When the reaction Ru(EtCp)2 → C14H17Ru* + H* (by C-H scission; Ru(EtCp)2 = bis(ethylcyclopentadienyl)ruthenium) at a full inhibitor layer of (dimethylamino)trimethylsilane (bound by SiMe3(NMe2) → SiC4H12N* + CH3*; 1.1 per nm²) on bare W-terminated (0001) surface of WC (0.88 nm² cell, gas at 10 Pa) is calculated with transition-state theory on r2SCAN+rVV10 (remark: not checked against measurements; an unconfirmed saddle; assumes that the H is carried off; crowded by its periodic images; with estimated vibrations), the log10 of the net rate per site in s⁻¹ at 150 °C, ignoring competing reactions is 3.7, the log10 of the net rate per site in s⁻¹ at 250 °C, ignoring competing reactions is 2.9 and the log10 of the net rate per site in s⁻¹ at 350 °C, ignoring competing reactions is 2.3.
We ran rev-vdW-DF2//r2SCAN+rVV10 on the reaction MoCl5 → MoCl4* + Cl* on W(110)-(2×1)-O (0.5 ML, threefold hollow sites) (1.13 nm² cell) (remark: not checked against measurements) and found that its final-state energy with products adsorbed, relative to reactants at infinite separation is -3.19 eV.
When bis(ethylcyclopentadienyl)ruthenium adsorbed on a full inhibitor layer of phenol (bound by phenol → C6H5O* + H*; 1.7 per nm²), less one molecule per cell, on amorphous Si3N4 with 4.3 NH2 and 4.3 NH per nm² (1.16 nm² cell) is calculated with transition-state theory on rev-vdW-DF2//r2SCAN+rVV10 (remark: not checked against measurements; one patch of a glass that a learned potential made; the slab has a lower form; with estimated vibrations), the activation energy of non-dissociative desorption at 250 °C (Arrhenius) is 0.99 eV, the 150 °C rate constant for desorption as the intact molecule, as log10(k/s⁻¹) is 6.4, the 250 °C rate constant for desorption as the intact molecule, as log10(k/s⁻¹) is 8.7 and the 350 °C rate constant for desorption as the intact molecule, as log10(k/s⁻¹) is 10.2.
We ran transition-state theory on ωB97M-V//r2SCAN+rVV10 on the reaction [C2H5S2]* + HfCl4 → Cl* + [C2H5S2]HfCl3 at a full inhibitor layer of 1,2-ethanedithiol (bound by ethanedithiol + OH* → C2H5S2* + H2O; 3.3 per nm²) on OH-terminated amorphous HfO$_{2}$ (6.7 OH nm⁻²) (1.19 nm² cell, gas at 10 Pa) (remark: not checked against measurements; an unconfirmed saddle; one patch of a glass that a learned potential made; the separated products may be too high; with estimated vibrations) and found that its log10 of the net rate per site in s⁻¹ at 150 °C, ignoring competing reactions is 4.0, its log10 of the net rate per site in s⁻¹ at 250 °C, ignoring competing reactions is 4.1 and its log10 of the net rate per site in s⁻¹ at 350 °C, ignoring competing reactions is 4.0.
We ran optB88-vdW//r2SCAN+rVV10 on the reaction [C4H9S]* + Y(MeCp)3 → MeCp* + [C4H9S]Y(MeCp)2 (Y(MeCp)3 = tris(methylcyclopentadienyl)yttrium) at a full inhibitor layer of butanethiol (bound by BuSH → C4H9S* + ½ H2; 5.6 per nm²) on clean TiN(100) surface (1.78 nm² cell) (remark: not checked against measurements; an inhibitor lifts off the surface, over an unknown barrier; from a constrained structure, not a true saddle; the reference layer relaxed to a lower form) and found that its ΔE$_{TS}$ (vs. separated reactants) is 4.37 eV.
We ran HSE06-D3(BJ)//r2SCAN+rVV10 on the reaction Mo(CO)6 → Mo(CO)5* + CO on (101) surface of α-cristobalite SiO$_{2}$ with 4.9 Si–H bonds per nm² (1.63 nm² cell) (remark: r2SCAN+rVV10 missed its lab check on barriers; a lower path may exist; the saddle may be that of another motion) and found that its activation energy from the adsorbed state is 1.53 eV and its ΔE$_{TS}$ (vs. separated reactants) is 1.03 eV.
We ran r2SCAN+rVV10 on the reaction Si-H* + RuCp2 → Si-Ru(C5H5)* + CpH (with further changes of bonds; RuCp2 = bis(cyclopentadienyl)ruthenium) on Si(100)-(2×1):OH,H (one pair per dimer, OH confined to one side of the dimer row) (1.18 nm² cell) (remark: not checked against measurements) and found that its overall reaction energy, separated reactants to separated products (annealed surface) is 0.42 eV.
We ran transition-state theory on rev-vdW-DF2//r2SCAN+rVV10 on tricarbonyl(trimethylenemethane)ruthenium adsorbed on a full inhibitor layer of butylphosphonic acid (bound by BuPO3H2 → PC4H10O3* + ½ H2; 4.8 per nm²) on bare Pt(111) (1.67 nm² cell, gas at 10 Pa) (remark: not checked against measurements; with estimated vibrations) and found that its log10 of the equilibrium fractional coverage of the molecular (non-dissociated) precursor state at 250 °C, ignoring its reactions is -11.6.
We ran optB88-vdW//r2SCAN+rVV10 on the reaction CoCp(CO)2 → Co(C5H5)(CO)* + CO* (CoCp(CO)2 = dicarbonyl(cyclopentadienyl)cobalt) at a full inhibitor layer of acetylacetone (enol) (bound by Hacac → C5H7O2* + ½ H2; 2.7 per nm²), less one molecule per cell, on Cu(111) (clean surface) (1.48 nm² cell) (remark: not checked against measurements; the inhibitors move aside, over an unknown barrier) and found that its final-state energy with products adsorbed, relative to reactants at infinite separation is -1.04 eV.
We ran transition-state theory on rev-vdW-DF2//r2SCAN+rVV10 on the reaction C2F3O* + H2 → C2HF3O + H* at a full inhibitor layer of CF3COOH (bound by CF3COOH → C2OF3* + O* + ½ H2; 3.9 per nm²) on Mo(110) (clean surface) (1.54 nm² cell, gas at 10 Pa) (remark: r2SCAN+rVV10 missed its lab check on layers' densities and losses; a lower path may exist) and found that its log10 of the reverse rate constant in s⁻¹ at 250 °C is 7.0 and its base-10 logarithm of the reactive sticking coefficient, 250 °C is -8.9.
We ran optB88-vdW//r2SCAN+rVV10 on the reaction RuO4 → RuO4* (between the inhibitors) at a full inhibitor layer of butanoic acid (bound by nPrCOOH → C4H7O2* + ½ H2; 6.3 per nm²) on Ru(0001) (clean surface) (1.57 nm² cell) (remark: not checked against measurements; the inhibitors move aside, over an unknown barrier) and found that its final-state energy with products adsorbed, relative to reactants at infinite separation is -2.54 eV.
We ran transition-state theory on optB88-vdW//r2SCAN+rVV10 on the reaction C4H9S* → C4H9* + S* at a full inhibitor layer of butanethiol (bound by BuSH → C4H9S* + H*; 3.6 per nm²) on clean (111) face of CoSi$_{2}$ exposing a Si-Co-Si triple layer (1.10 nm² cell) (remark: r2SCAN+rVV10 missed its lab check on layers' densities and losses; the products may lie far above their lowest places; with estimated vibrations) and found that its log10 of the reverse rate constant in s⁻¹ at 250 °C is -7.7.
When tetrakis(dimethylamido)hafnium adsorbed on a full inhibitor layer of butylphosphonic acid (bound by BuPO3H2 + OH* → PC4H10O3* + H2O; 3.4 per nm²), less one molecule per cell, on a-MoO$_{3}$ with 4.1 OH/nm² (Mo native oxide model) (1.46 nm² cell) is calculated with transition-state theory on rev-vdW-DF2//r2SCAN+rVV10 (remark: not checked against measurements; its electronic state is in doubt; may be too low, as electrons probably enter the slab's coarsely sampled conduction band; one patch of a glass that a learned potential made; the reference layer relaxed to a lower form; with estimated vibrations), the activation energy of non-dissociative desorption at 250 °C (Arrhenius) is 1.45 eV, the 150 °C rate constant for desorption as the intact molecule, as log10(k/s⁻¹) is 3.1, the 250 °C rate constant for desorption as the intact molecule, as log10(k/s⁻¹) is 6.4 and the 350 °C rate constant for desorption as the intact molecule, as log10(k/s⁻¹) is 8.6.
We ran transition-state theory on r2SCAN+rVV10 on butanal adsorbed on bare cubic TaN(100), distorted (1.54 nm² cell, gas at 10 Pa) (remark: not checked against measurements; a bond of the adsorbed molecule is much longer than in the gas; its electronic state is in doubt; the ideal slab's distortion is peculiar to this cell) and found that its log10 of the equilibrium fractional coverage of the molecular (non-dissociated) precursor state at 250 °C, ignoring its reactions is 0.0.
When the reaction Ru(EtCp)2 → C14H17Ru* + H* (by C-H scission; Ru(EtCp)2 = bis(ethylcyclopentadienyl)ruthenium) on bare Rh(111) (0.99 nm² cell, gas at 10 Pa) is calculated with transition-state theory on optB88-vdW//r2SCAN+rVV10 (remark: r2SCAN+rVV10 missed its lab check on sticking probabilities; a higher saddle may lie on the way; crowded by its periodic images; its electronic state is in doubt; r2SCAN+rVV10's magnetism here may be an artefact; with estimated vibrations), the log10 of the reverse rate constant in s⁻¹ at 250 °C is 3.1 and the base-10 logarithm of the reactive sticking coefficient, 250 °C is 0.0.
When the reaction O-H* + MoO2Cl2 → O-MoO2Cl* + HCl at a full inhibitor layer of butylphosphonic acid (bound by BuPO3H2 + OH* → PC4H10O3* + H2O; 1.4 per nm²) on a-WO$_{3}$ surface (4.1 OH nm⁻²) representing the native oxide of tungsten (1.46 nm² cell, gas at 10 Pa) is calculated with transition-state theory on rev-vdW-DF2//r2SCAN+rVV10 (remark: not checked against measurements; an unconfirmed saddle; one patch of a glass that a learned potential made; with estimated vibrations), the Arrhenius E$_{a}$ of the reaction from the adsorbed state at 400 °C is 0.41 eV, the log10(k/s⁻¹) from the adsorbed state at 400 °C is 10.2, the log10 of the reverse rate constant in s⁻¹ at 400 °C is 11.0 and the base-10 logarithm of the reactive sticking coefficient, 400 °C is -4.4.
We ran HSE06-D3(BJ)//r2SCAN+rVV10 on the reaction GeCl4 → GeCl3* + Cl* (opening one of the surface's Si-Ge bonds) on Cl-terminated Si$_{0.5}$Ge$_{0.5}$(100)-(2×1) (one Cl per dimer atom) (1.22 nm² cell) (remark: not checked against measurements; one random arrangement of the alloy) and found that its final-state energy with products adsorbed, relative to reactants at infinite separation is 0.63 eV.
When the reaction Ru(C5H5)* + H2 → RuH* + CpH on amorphous TiO$_{2}$ (4.1 OH/nm²) after O-H* + RuCp2 → O-Ru(C$_{5}$H$_{5}$)* + CpH (1.46 nm² cell, gas at 10 Pa) is calculated with transition-state theory on r2SCAN+rVV10 (remark: not checked against measurements; a higher saddle may lie on the way; a structure isn't fully relaxed; includes a rearrangement of the surface; one patch of a glass that a learned potential made; the adsorbed and transition states count from slightly different forms of the surface; the reference surface relaxed to a lower form; with estimated vibrations), the log10 of the net rate per site in s⁻¹ at 150 °C, ignoring competing reactions is -28.7, the log10 of the net rate per site in s⁻¹ at 250 °C, ignoring competing reactions is -21.9, the log10 of the net rate per site in s⁻¹ at 350 °C, ignoring competing reactions is -17.4 and the log10 of the net rate per site in s⁻¹ at 450 °C, ignoring competing reactions is -14.1.